dissociative attachment of an electron to an isolated AlCl(OH2) molecule to give atomic chlorine and the rearranged anion Al(OH2)⁻
functional: PBE0-D3(BJ)//ωB97X-D3(BJ)
remark: not checked against measurements
thermodynamic energy threshold E$_{thr}$ at 0 K: 2.41 eV

the gas-phase dissociative electron attachment e⁻ + SnMe2(OMe)2 → SnMe2(OMe) + OCH3⁻
functional: ωB97M-V//ωB97X-D3(BJ)
remark: not checked against measurements
thermodynamic energy threshold E$_{thr}$ at 0 K: 1.96 eV

the gas-phase dissociative ionization e⁻ + Hf(NH2)2 → Hf(NH2)⁺ + NH2 + 2 e⁻
functional: r²SCAN-D4//ωB97X-D3(BJ)
remark: not checked against measurements; the spin-orbit correction may lower a closed shell slightly too much
thermodynamic energy threshold E$_{thr}$ at 0 K: 10.39 eV

gas-phase electron-impact dissociative ionization CoO$_2$ + e⁻ → O⁺ + CoO + 2e⁻
functional: PBE0-D3(BJ)//ωB97X-D3(BJ)
remark: not checked against measurements; a ground state's spin is unsure
thermodynamic energy threshold E$_{thr}$ at 0 K: 17.33 eV